{"compound": "(110)-oriented silicon with hydrogen surface termination outside the reaction site", "system": "gain peak (mostly the antisymmetric stretch of H bonded to two Si) in the infrared difference spectrum (after less before, reacting groups only, field normal to the surface, 20 cm-1 line width) of the step Si2H5* → SiH* + SiH4(g) (at two bonded surface atoms (Si-Si2H5 and Si-H)), computational cell 1.3 nm² in area", "method": "r2SCAN+rVV10", "remark": "the product may have lower forms", "harmonic vibrational wavenumber ν̃ [cm-1]": 1332}